When orthorhombic Zn2Ni2PdPtO8 (P222_1, #17) is calculated with r²SCAN+U, the shear modulus G is 62 GPa and the Young's modulus E is 167 GPa.

We ran HSE06, with r²SCAN's spin-orbit correction on GaAl3N4 (Pmn21) (wavelength: 193, thickness: 2000, diameter: 80, bias: 5, gap: HSE06, bands: semilocal) and found that its computed photodiode band gap is 4.96 eV.

We ran r²SCAN+rVV10 on cubic TaRe (Pm-3m, #221) and found that its atomic volume is 16 Å³ per atom.

When trigonal CsK2P (P-3m1, #164) is calculated with HSE06, the valence-band Nv*K* at the HSE06 level is 3.4, the HSE06 hole effective mass along the lightest direction is 3.72 m₀, the mh* in the heaviest direction (HSE06) is 5.17 m₀, the smallest HSE06-calculated vertical energy distance from the hole band to the next band near the VB edge is 0.02 eV, the assured Nv*K* for holes (HSE06) is 3.4 and the assured hole density-of-states effective mass (HSE06) is 9.20 m₀.

We ran r2SCAN on a cubic LiTl2GaF6(3 3 1) slab (Fm-3m, #225) and found that its surface energy σ is 0.3 J/m².

We ran PBEsol on orthorhombic BaGaSi5 (Pnma, #62) and found that its net spin moment is 0.0 μB/atom.

We ran r2SCAN on Mg3HgS4 (P-3m1) and found that its atomic volume is 20 Å³ per atom.

When triclinic La7Mo7O30 (P-1, #2) is calculated with r²SCAN+U, the mass per unit volume is 6.10 g/cm^3 and the energy relative to competing phases is 2 meV per atom.

When monoclinic RuBi2Sb2I2 (Cm, #8) is calculated with optB86b-vdW, the atomic volume is 33 Å³ per atom.

When rhombohedral InSn2Sb (R3m, #160) (gap: HSE06, wavelength: 365, period: 100, width: 30, height: 150) is calculated with an index that was given by hand (remark: a lower bound, with an index that was given by hand), the extinction ratio of the wire-grid polariser at a wavelength of 365 nm is 67.6 dB.

When cubic perovskite SrMnO3 (temperature: 300) is calculated with Boltzmann equation in r²SCAN (remark: without scattering by spins), the mean phonon thermal conductivity at 300 K calculated with the r2SCAN functional is 9.84 W/(m K), the κ_lat along the lowest-conductivity axis (T = 300 K, BTE, r²SCAN) is 9.84 W/(m K) and the ratio of largest to smallest principal lattice thermal conductivity at 300 K from the phonon Boltzmann equation at the r²SCAN level is 1.00.

We ran G0W0@r²SCAN, before the exciton on monoclinic LaAlN2 (P2_1/c, #14) and found that its computed fundamental gap from G0W0 without electron–hole interaction is 4.00 eV.

When L12 ScGa3 (Pm-3m) is calculated with r2SCAN, the 300 K resistivity of 8-nm-wide square nanowires calculated with the r²SCAN functional is 25.3 μΩ cm.

We ran r²SCAN+rVV10 on monoclinic Mg3P8Te3 (P2_1/m, #11) and found that its computed Kane energy at the minimum direct band gap is 1.54 eV.

We ran r²SCAN+U on NbV2O6 (Pc) and found that its mass per unit volume is 5.02 g/cm^3 and its energy relative to competing phases is 7 meV per atom.

When hexagonal HfBr2 (P6_3/mmc, #194) is calculated with HSE06+D3, the computed Eg (direct) is 1.99 eV, the computed Eg^SOC is 0.99 eV, the mass per unit volume is 8.18 g/cm^3 and the energy relative to competing phases is 9 meV per atom.

When monoclinic Mg3CdZn2Te6 (Cm, #8) is calculated with r²SCAN+rVV10, the atomic volume is 32 Å³ per atom.

We ran Boltzmann equation in r²SCAN on monoclinic Ca4LaBiTa2O12 (P2_1, #4) (temperature: 300) and found that its mean phonon thermal conductivity at 300 K calculated with the r2SCAN functional is 1.76 W/(m K), its mean fractional phonon linewidth ⟨Γ/ω⟩ at T = 300 K from r²SCAN is 3.8 % and its Wigner coherence term as a fraction of the total lattice thermal conductivity at 300 K (r2SCAN, Boltzmann transport) is 35.32 %.

We ran r2SCAN on Ba2Hf3O8 (C2/m) and found that its bulk modulus is 112 GPa.

When GdOBr (P4/nmm) is calculated with HSE06, the computed Eg (direct) is 5.56 eV and the computed Eg^SOC is 5.40 eV.

When tetragonal CaPr3Zn2 (P4/mmm, #123) is calculated with r2SCAN, the formation energy from the elements is -0.2 eV atom⁻¹.

We ran r2SCAN on YZr2B6 (P6/mmm) (spin-orbit: if heavy) and found that its r2SCAN resistivity of a square wire of width 8 nm at 300 K, including any spin-orbit correction is 22.6 μΩ cm.

When cubic CdPo (F-43m, #216) is calculated with r²SCAN+rVV10, the mass per unit volume is 7.08 g/cm^3, the energy relative to competing phases is -185 meV per atom and the crystal binding energy relative to isolated atoms is 2.19 eV atom⁻¹. Measurements on it find a density of 7.2 g/cm³ (sphalerite).

When a trigonal CaBi2O6(2-1-12) slab (P-31m, #162) is calculated with r2SCAN, the surface energy σ is 0.8 J/m².